Calculated properties

According to r²SCAN, Sb substituting for Si at the coincidence interface of tetragonal WSi2(110) with Ti-terminated TiN(111) (substituting on the most compressed Si site, one solute atom per 0.71 nm², matched at 4:9 surface cells, rotated by 0.2°, TiN strained by 1.2% and 0.4%) (remark: not checked against measurements; an idealized interface, with no sites tried inside the TiN) has a segregation energy from substitutional solution in the WSi2 bulk (negative when the solute is bound) of -0.01 eV. According to r²SCAN, Al on Si sites at the (211) twin boundary in C11b WSi2 (Si substitutional site, 3.4 Å off the boundary plane, 1 solute/0.85 nm²) (remark: not checked against measurements) has a segregation energy from substitutional solution in the WSi2 bulk (negative when the solute is bound) of 0.18 eV. According to r²SCAN, Ti substituting for Si at the coincidence interface of tetragonal WSi2(110) with Ta-terminated WC-type TaN(0001) (substituting on the most compressed Si site, one solute atom per 0.71 nm², matched at 4:9 surface cells, rotated by 0.2°, TaN strained by 3.1% and 2.3%) (remark: not checked against measurements; an idealized interface, with no sites tried inside the TaN) has a segregation energy from substitutional solution in the WSi2 bulk (negative when the solute is bound) of 0.03 eV. According to r²SCAN, Mn_Si at the coincidence interface of tetragonal WSi2(110) with 3C-SiC(111) terminated by Si (solute on the most compressed Si site, one per 0.71 nm², 4:9 cell match, 0.2° rotation, SiC strain -1.7% and -2.5%) (remark: not checked against measurements; an idealized interface, with no sites tried inside the SiC) has a segregation energy from substitutional solution in the WSi2 bulk (negative when the solute is bound) of 0.65 eV.